DFT results

Crystal & Symmetry & Case & Method & Remark & Result \\
\hline
NiSi & Pnma, No. 62 & freestanding nanowire (growth direction [001], diameter 0.47 nm), 8 atoms/cell, cell formula Ni$_4$Si$_4$, 300 K, I ∥ wire axis & RPBE on rescaled r²SCAN geometries & not checked against measurements & conductance in the ballistic limit 2.02 G₀; specific ballistic conductance G$_b$/A 0.888 ×10¹⁵ S/m²; ballistic conductance per unit area normalised by its bulk value 1.81; conductivity relative to bulk at the same constant relaxation time 1.25; percentage of ballistic conductance carried by majority-spin electrons 50 % \\
freestanding ZrO$_2$ membrane with (001) faces and 6 cation layers, derived from the monoclinic P21/c polymorph & - & surface loading of 2 H$_2$O for every 27 Å² of each face & r²SCAN on r²SCAN+rVV10 geometries & not checked against measurements & relative energy (references: bulk monoclinic P21/c and free H$_2$O, 0 K) -26.0 meV per cation \\
the aqueous reaction HCl + Nb(O)(OH)2(NHNb(O)(OH)2) → Nb(O)(OH)2(NH2) + Nb(O)Cl(OH)2 & - & undissociated molecules at 1 mol/L in pure water, no explicit solvent & ωB97M-V/C-PCM//B3LYP-D4 & checked against only a few measurements & free energy of reaction ΔG$_r$ (T = 25 °C) -72.0 kJ mol⁻¹ \\
CHCHCCO* fragmentation step giving CHCHC* + CO* on an Ir(111) slab & - & - & harmonic transition-state theory on optB88-vdW//rev-vdW-DF2 & the same calculation in rev-vdW-DF2 missed its lab check on barriers & log10 of the forward rate constant in s⁻¹ at 200 °C 9.7; log10 of the forward rate constant in s⁻¹ at 300 °C 10.3; log10 of the forward rate constant in s⁻¹ at 400 °C 10.8; common logarithm of the rate constant of the back reaction in s⁻¹ per site, at 300 °C and unit coverages 1.8 \\
gas-phase complex formed by MoOCl$_4$ and B(OH)(OSiH$_3$)$_2$ before they react to give MoO(OB(OSiH$_3$)$_2$)Cl$_3$ with loss of HCl & - & singlet; second reactant: a molecular model of boron's hydroxyl; surface modeled: silica & PW6B95-D3(BJ)//ωB97X-D3(BJ) & not checked against measurements & enthalpy relative to the separated reactants at 298 K -49.0 kJ mol⁻¹ \\
monoclinic ZrO$_2$ of space group P21/c doped with Sc at a 12.5% cation-site fraction and F at a 6.25% anion-site fraction & - & stress-free, Zr$_{28}$Sc$_4$O$_{60}$F$_4$ SQS supercell, one configuration & DFT-HSE06 & not checked against measurements & shortest pseudocubic lattice parameter 5.157 Å; intermediate pseudocubic lattice parameter 5.181 Å; long-axis lattice parameter of the pseudocubic cell 5.325 Å \\
a-SiO$_2$ with an OH site density of 4.1 sites/nm² & - & methoxo(methyl)bis(methylcyclopentadienyl)hafnium adsorbed on a full inhibitor layer of butylphosphonic acid (bound by BuPO3H2 + OH* → PC4H10O3* + H2O; 3.4 per nm²), 1.45 nm² periodic slab model & transition-state theory on ωB97M-V//r²SCAN+rVV10 & not checked against measurements; one patch of a glass that a learned potential made; the slab has a lower form; with estimated vibrations & Arrhenius parameter E$_a$ of molecular desorption at 250 °C 0.94 eV; log10 of the rate constant for non-dissociative desorption in s⁻¹ at 150 °C 7.6; log10 of the rate constant for non-dissociative desorption in s⁻¹ at 250 °C 9.7; log10 of the rate constant for non-dissociative desorption in s⁻¹ at 350 °C 11.2 \\
hydroxylated monoclinic HfO2(-111), with 2.3 terminal OH and 2.3 bridging OH per nm² & - & Hf atom (in Br3Hf; bonded to 3 Br, and to 3 O of the surface) of reacted HfBr4 (split into Br3Hf (on Hf and O) and Br (on Hf)), coverage 0.76 per nm² & r²SCAN+rVV10 & other products may be lower & d$_{min}$(Hf–Br) 2.50 Å; max. Hf-Br bond distance 2.70 Å; distance from Hf to the nearest surface O atom 1.98 Å; longest Hf–O bond length to the surface 2.24 Å; height z (z = 0 at the top heavy atom of the adsorbate-free surface) 0.7 Å \\